- 4H-SiC, P_{Si} defect, 4H polytype, quasi-cubic (k) Si site, charge +1, no free-carrier scattering, 1e20 defects/cm³: HSE06 (partly with r2SCAN force constants) + T-matrix and Boltzmann transport (remark: the same calculation in r2SCAN missed its lab check on dopants that give free carriers) average phonon-defect scattering rate at 2 THz due to the mass difference only 0.00076 ns⁻¹, average phonon-defect scattering rate at 3 THz due to the mass difference only 0.0041 ns⁻¹, average phonon-defect scattering rate at 4 THz due to the mass difference only 0.014 ns⁻¹, average phonon-defect scattering rate at 6 THz due to the mass difference only 0.092 ns⁻¹, average phonon-defect scattering rate at 8 THz due to the mass difference only 0.64 ns⁻¹, average phonon-defect scattering rate at 12 THz due to the mass difference only 1.9 ns⁻¹
- reaction H₂O* + F* → HF* + OH* on the Mo(321) surface: RPBE//rev-vdW-DF2 (remark: not checked against measurements) Δ_rE for separately adsorbed species 0.42 eV
- gaseous AlH(vinyl)⁻, singlet, anion of: hydrido(vinyl)aluminium: ωB97X-D3(BJ) zero-point energy 1.235 eV, lowest normal-mode frequency (harmonic) 92 1/cm, maximum harmonic wavenumber ν̃_max 3126 1/cm
- clean Cu(111), surface Cu atom (bonded to 9 Cu, and to N of the adsorbate; 0.2 Å above the adsorbate-free surface's top heavy atom; one of 2 alike) beside the adsorbed product of the step SiMe3* → SiMe2* + Me* (earlier: SiMe3(NMe2) dissociates at its bond to NMe2), coverage 1.14 per nm²: r2SCAN on r2SCAN+rVV10 geometries (remark: the product may have lower forms) initial-state Bader charge of Cu (no core hole) 0.20 e, atoms-in-molecules (AIM) charge on Cu with the core vacancy present and its charge counted 0.69 e, range of initial-state Cu 2p3/2 core-level shifts among like atoms (max − min) 0.08 eV